## MoV6 (R-3, No. 148), (0001) biaxial strain, ε = -3%
r2SCAN meta-GGA results
lowest optical phonon at the zone centre (negative if imaginary): 142.8 cm⁻¹

## CdTlFCl2 (P21/m, No. 11)
r2SCAN+rVV10 results
lowest optical phonon at the zone centre (negative if imaginary): 36.16 cm⁻¹

## MgS (R3m)
PET-MAD-S 1.6 (machine-learned potential) results
lowest optical phonon at the zone centre (negative if imaginary): 78.46 cm⁻¹

## Zn5Hg2MgTe8 (P3m1, No. 156)
r2SCAN meta-GGA results
lowest optical phonon at the zone centre (negative if imaginary): 15.84 cm⁻¹
mean lattice thermal conductivity at 300 K: 2.179 W/(m K)
lattice thermal conductivity across the c axis at 300 K: 2.675 W/(m K)
lattice thermal conductivity along the c axis at 300 K: 1.185 W/(m K)
mean lattice thermal conductivity at 300 K with a single isotope of each element: 2.232 W/(m K)